DFT results

Compound  System  Theory  Remark  Result
C substituting for O, with H added, near the a-Al₂O₃/a-InGaZn₄O₇ interface  depth in a-Al₂O₃ = 0.3 Å, relative to interface 1  TASK  one site in one model; the passivant doesn't stay bonded at the defect; a nearby site is lower; a lower state of another sort isn't counted; includes a wider rearrangement of the stack; an unsure charge correction; the same calculation in HSE06 missed its lab check  E_t − E_v (+7/+3), a-InGaZn₄O₇ 1.07 eV
clean (010) face of orthorhombic NiSi (Pnma, shortest axis b)  C atom (bonded to 3 H and Al) of intact adsorbed AlMeCl2, coverage 0.89 × 10¹⁴ cm⁻²  r²SCAN on r²SCAN+rVV10 geometries  the thin slab distorts; the surface is metastable, as it has a lower form; at best metastable, as a reacted form is lower  atoms-in-molecules (AIM) charge on C in the ground state -0.71 e